Computed values

HSE06-D3//r2SCAN+rVV10 predicts that TaI5 on hydroxylated α-Al2O3(0001) with 15.3 bridging OH per nm² (coverage 0.73 × 10¹⁴ cm⁻², molecular state) (remark: not checked against measurements; a bond of the surface opens) has a binding energy to the surface (negative if bound) of -2.12 eV.

optB88-vdW//rev-vdW-DF2 gives a (10-15) slab of Ru (P6_3/mmc) (outer planes as cut: Ru/Ru/Ru/Ru at depths of 0.0/0.1/0.8/0.9 Å) (remark: not checked against measurements) a work function Φ of 4.87 eV. Experiment gives Ru (hcp, P63/mmc) a work function of 4.52 eV (photoelectric).

r2SCAN+rVV10 gives polar orthorhombic ZrO2 (space group 29) with a cation-site Si fraction of 6.25% ((111) film, 0% biaxial strain, Zr30Si2O64 SQS cell, homogeneous polarization switching via the tetragonal phase) (remark: not checked against measurements; the reversed state isn't stable) a barrier to the t-phase of 6.3 meV per formula unit.

PBEsol predicts that an α-In2Se3-type In2S3 monolayer (at +1% biaxial strain, in a form with sixfold metals and the middle anion moved along a lattice vector, on the polar form's lattice) (remark: not checked against measurements) has an energy measured from that of the polar configuration of 0.86 meV per 5-atom cell.